Calculated properties

Formula & Symmetry & System & Functional & Remark & Result \\
\hline
Mo & No. 229 & - & HISS & - & density of states within about 0.4 eV of the Fermi level 0.418 states/eV per atom \\
SrPtZn & P4/nmm & neutral Pt vacancy, 24-atom cell & DFT-LDA & - & density of states within about 0.4 eV of the Fermi level 0.451 states/eV per atom \\
SrCo$_2$GeP & No. 107 & - & r²SCAN+rVV10 & - & density of states within about 0.2 eV of the Fermi level 0.462 states/eV per atom \\
MgYRh & P-62m & (10-10) surface, 12.5 Å film & optB88-vdW & - & work function 3.17 eV \\
Li$_2$MgZrSe$_2$S$_2$ & No. 10 & - & r²SCAN & - & volume 19.4 Å³/atom \\
CrB-type NbB & Cmcm & Ga substituting for B, 1 in 14 & PET-OMat-S (machine-learned potential) & - & substitution energy 2.49 eV \\
tetragonal GeP & I4mm & neutral H interstitial, 32-atom cell & mBEEF & - & density of states within about 0.4 eV of the Fermi level 0.237 states/eV per atom \\
ZrSnS$_4$ & - & gallium-for-tin substitution in a sheet, sublattice concentration 1/6 & GGA-PBEsol & doubtful & work function 6.70 eV \\
Ca$_2$CoNiN$_2$ & No. 47 & iron-for-cobalt substitution, sublattice concentration 1/4 & GGA-PBEsol & doubtful & substitution energy 0.03 eV \\
Cr2FeAl & F-43m & neutral Cr vacancy (next to 4 Cr and 4 Fe), 32-atom cell & PBEsol+DMFT & - & largest lasting moment of a d shell in the paramagnet 1.766 μB; largest instantaneous moment of a d shell 2.606 μB \\
Ti5O & C2/c & neutral O vacancy, 36-atom cell, Ti-rich & SevenNet-l3i5 (machine-learned potential) & - & formation energy -0.41 eV \\
NaLi$_2$Lu$_3$Rh$_3$Sb$_3$ & No. 44 & - & WC & doubtful: it includes the strain energy of another functional's geometry & formation energy -0.74 eV/atom \\
Zr$_2$PtSi$_2$ & No. 71 & neutral antisite zirconium on the silicon sublattice, pure-element reservoirs, 35-atom supercell & PET-OMat-S (machine-learned potential) & - & formation energy 3.39 eV \\
V$_4$AgTe$_8$ & No. 119 & sulfur-for-tellurium substitution (4-fold site), sublattice concentration 1/16 & GGA-PBEsol & - & density of states within about 0.4 eV of the Fermi level 0.585 states/eV per atom; spin polarisation near the Fermi level 29.11 %; net spin moment of the cell 12.6 μB; largest spin moment on one atom 1.598 μB \\
CaMg$_5$Se$_6$ & No. 12 & - & PET-MAD-S 1.6 (machine-learned potential) & - & formation energy -1.60 eV/atom \\
Cu$_2$PSe$_4$ & No. 121 & tellurium-for-selenium substitution, sublattice concentration 1/20 & PET-MAD-S 1.6 (machine-learned potential) & - & substitution energy 0.35 eV \\